We ran ωB97M-V//ωB97X-D3(BJ) on gaseous GeCl(py) (name: chloro(pyridine)germanium) (remark: not checked against measurements) and found that its adiabatic ionisation potential (AIP) is 5.76 eV.
We ran DD-r²SCAN on an interstitial Au atom in monoclinic hafnia in P2₁/c, #14 (spin magnetic moments of 0 and 1 μB in charge states +3 and +2, respectively) (remark: one charge is never the lowest (negative U); the host also self-traps holes; such values missed their lab check) and found that its free-to-bound emission linewidth at 0 K (hole capture in charge state +2) is 0.58 eV.
We ran ωB97M-V//ωB97X-D3(BJ) on the gas-phase dissociation AuMe(PF3) → AuMe + PF3 (remark: not checked against measurements) and found that its BDE at 0 K is 1.44 eV.
We ran r²SCAN+rVV10 on the reaction Si-O + HF → Si-F + H-O of one molecule with one Si-O bond in amorphous SiOCN containing 11 atomic percent hydrogen (modeled as Si₄₀O₄₀N₁₈C₁₀H₁₄) (one representative 1.66 Å bond in a 120° Si–O–Si linkage, with 2 O, 1 N and 1 C ligands on the attacked Si and 2 Si on the leaving O) (remark: not checked against measurements; the glass is a bond-switching model) and found that its ΔE(free molecule + empty glass → pre-reaction complex) is -0.53 eV.
We ran ωB97M-V//ωB97X-D3(BJ) on the gas-phase dissociative ionization e⁻ + Si(NMe2)(OMe)2 → Si(OMe)2⁺ + NMe2 + 2 e⁻ (remark: not checked against measurements) and found that its thermodynamic threshold energy at 0 K is 10.36 eV.
We ran rev-vdW-DF2 on splitting of CH₂C(O)CC(C)O* into co-products CH₂C(C)O* and CCO* on the (110) face of molybdenum and found that its transition-state C–C bond length for the bond being broken is 1.93 Å, its transition-state imaginary-mode wavenumber with immobile slab atoms, sign dropped is 402 1/cm, its net Bader charge on the adsorbate in the activated complex is -2.42 e and its ZPE difference between transition state and initial state is -0.03 eV.
We ran r²SCAN+rVV10 on the reaction Si-Si + HF → Si-F + H-Si of one molecule with one Si-Si bond in Si-rich a-SiN:H with 13 at.% H (Si₅₂N₅₆H₁₆ model) (at one 2.56 Å bond picked for a low transition state, with the attacked Si bonded to 1 H, 2 N and 1 Si, and the leaving Si to 1 N and 3 Si at angles of 89°, 118° and 126° to the bond) (remark: this method missed its lab check on reaction energies; the glass is a bond-switching model) and found that its energy of the product minus that of the free molecule plus the empty glass is -1.09 eV.
When subsurface interstitial Cl under the Al/Sc-terminated Al3Sc(111) surface (1.1 Cl atoms/nm², most stable site 2.15 to 4.3 Å deep) is calculated with rev-vdW-DF2 (remark: a host atom moved far off its site), the maximum host-atom displacement is 1.26 Å and the host deformation energy is 2.79 eV.
We ran PBEsol on CaTiO₃ perovskite ((001) film at -3% biaxial strain, space group Pm, pseudocubic axes a ≤ b, single domain at 0 K and fixed strain) (remark: the same calculation in r2SCAN+rVV10 missed its lab check; the cell is polar, so this may be a frozen ferroelectric's response; r2SCAN+rVV10 overestimates undoped CaTiO3's permittivity) and found that its ⟨εs⟩ is 50.3, its total (electronic + ionic) out-of-plane dielectric constant is 37.8, its static relative permittivity along the a axis is 55.9, its static permittivity εb is 57.3 and its c-axis static κ is 37.8.
When the electron-impact fragmentation of GaCl₂(NH₂) gas into the cation GaCl(NH₂)⁺ and the atomic anion Cl⁻ is calculated with CCSD(T)//ωB97X-D3(BJ) (remark: not checked against measurements), the thermodynamic threshold energy at 0 K is 8.31 eV.
We ran harmonic transition-state theory on optB88-vdW//rev-vdW-DF2 on dissociation of adsorbed SiHOC(CH₃)(CHC(CH₃)(O)) into acac* and SiH* on Rh(211) (acac: acetylacetonate) (remark: the same calculation in rev-vdW-DF2 missed its lab check on barriers; a bond is so stretched that an adsorbate may be little more than its pieces) and found that its log10 of the rate constant of the forward reaction in s⁻¹ at 200 °C is 9.8, its log10 of the rate constant of the forward reaction in s⁻¹ at 300 °C is 10.4 and its log10 of the rate constant of the forward reaction in s⁻¹ at 400 °C is 10.7.
We ran HSE06//r²SCAN+rVV10 on a clean (0001)-oriented α-Al₂O₃ slab (1.37 nm² surface cell) and found that its valence band edge of the slab, referenced to the vacuum level is -7.37 eV and its LUMO energy of the slab with respect to the vacuum level is -1.19 eV.
When Ru(acac)3 adsorbed on 4H-SiC(0001), with one OH on each top Si atom (molecularly adsorbed at 0.56 per nm²) is calculated with r²SCAN+rVV10 (remark: not checked against measurements; an idealized termination), the ΔE_ads (negative means binding) is -0.72 eV.
We ran one-shot HSE06 on r²SCAN+rVV10 orbitals and geometries on a free-standing rutile (P42/mnm) SnO₂(101) slab with 6 cation layers (pristine surfaces, ε_biaxial = +2%) (remark: not checked against measurements; a one-shot gap may be too wide; the k-mesh can miss a band edge) and found that its depth of the bulk conduction band minimum below the mean vacuum level of the two faces is 5.90 eV.
When Ru4 cluster on freestanding monolayer MoS₂ with one in 16 top S atoms missing (most favorable adsorption geometry found, cluster unreacted with the surface) is calculated with PBEsol (remark: the same calculation in r2SCAN+rVV10 missed its lab check; rests on an intact structure that is metastable against reacting with the surface), the formation energy per atom with respect to bulk metal is 2.32 eV and the cohesive energy per atom of the adsorbed cluster, including its bonding to the surface, vs. free atoms (positive = bound) is 5.45 eV.
When Si-doped tetragonal Hf₀.₅Zr₀.₅O₂ (P42/nmc) with 6.25% of the cation sites substituted (epitaxial constraint: polar phase (111), biaxial strain -3%, orientation of lowest energy for this phase, 1 SQS, Hf₁₅Zr₁₅Si₂O₆₄) is calculated with LDA (remark: not checked against measurements; the tetragonal cell is distorted, and is tetragonal only on average), the shortest edge length of the pseudo-cubic unit cell is 4.998 Å, the intermediate pseudocubic lattice constant is 5.042 Å and the length of the longest pseudocubic cell edge is 5.155 Å.
We ran scalar-relativistic Hartree-Fock on an isolated pair of neutral Ru atoms (lowest electronic state found, spin-unrestricted) (remark: unlike r2SCAN's) and found that its 2M_S at R = 2 Å is 2.
When an O atom (bonded to 1 Ga and 2 Zn; 3.32 Å from the defect) at interstitial H (charge +1; as a hydroxyl; nearest metals Zn at 2.3 Å, Ga at 2.5 Å, In at 2.6 Å, Zn at 2.8 Å and In at 2.9 Å) in underdense amorphous InGaZnO₄ of density 5.53 g/cm³ is calculated with r2SCAN (remark: not checked against measurements; a learned potential made the glass; without the cell's charged background, about 0.2 eV higher per unit of positive charge; with the core hole its sign may differ), the O 1s BE shift (initial state only) vs. mean O BE of the defect-free film is -0.39 eV and the initial-state ΔBE(O 1s) vs. the same atom without the defect is 0.13 eV.
We ran r²SCAN+rVV10 on La in place of Hf at the head-to-tail 90° domain wall on (011) in polar orthorhombic (Pca21) Hf0.5Zr0.5O2 (a twin that exchanges b and c, by the operation (a,c,b), cations ordered in planes that alternate along a, charge -1, defect at (0, 0, 0) of the non-polar parent's cell, one defect per 75 Å² of wall) and found that its minimum La bond length at the lowest-energy domain-wall site is 2.23 Å, its Bader charge of La at its most stable site at the domain wall is 2.14 e, its minimum bond length at La in the domain where the defect is lowest in energy is 2.21 Å and its AIM charge of La (Bader partitioning) in the domain of lowest energy is 2.14 e.
When the second transition state in the aqueous cleavage of the In-Sb bond of In(OH)2(H2O)-SbH2 (a cluster model of InSb) by OH⁻ (3 further explicit waters, etchant at 1 mol/L, hydrolysis; at this point: H transfer) is calculated with ωB97M-V/SMD//B3LYP-D4, the Wiberg bond index of the In–Sb bond to the leaving group is 0.04, the IAO charge on the central In atom is 1.56 e and the partial charge on the leaving antimony from intrinsic atomic orbital analysis is -0.17 e.
When an O atom (bonded to 5 In at 2.23 to 2.39 Å) in amorphous indium gallium oxide with an atomic In:Ga ratio of 2:1 (no defects, quench #2) is calculated with LAK on r²SCAN geometries (remark: such values missed their lab check; a learned potential made the glass), the ¹⁷O quadrupole coupling constant (C_Q) is -2.14 MHz.
When gaseous Mo(C4H6) (name: (butadiene)molybdenum) is calculated with ωB97M-V without VV10//ωB97X-D3(BJ) (remark: a ground state's spin is unsure), the dipole moment is 3.46 D.
When the reaction N-H* + MoO2Cl2 → N-MoO2Cl* + HCl at a full inhibitor layer of benzotriazole (bound by benzotriazole + NH2* → C6H4N3* + NH3; 3.4 per nm²) on amorphous Si3N4 with 4.3 NH2 and 4.3 NH per nm² (1.16 nm² cell) is calculated with r²SCAN+rVV10 (remark: not checked against measurements; its edge-sharing tetrahedra may be unusually reactive; one patch of a glass that a learned potential made; other bonds change too; the by-product is still bonded; the slab has a lower form), the ΔE_rxn from separated reactants to the byproduct-bound intermediate is -0.22 eV.
When HfO₂ in the polar orthorhombic Pca2_1 structure with Y replacing 3.12% and Gd replacing 3.12% of the cations, charge-balanced by vacancies on 1.56% of the O sites (cell and ions relaxed to zero stress, single Hf₃₀YGdO₆₃ SQS cell) is calculated with r²SCAN+rVV10 (remark: not checked against measurements), the cell length a is 5.248 Å, the lattice constant b is 5.034 Å and the unit-cell edge c is 5.073 Å.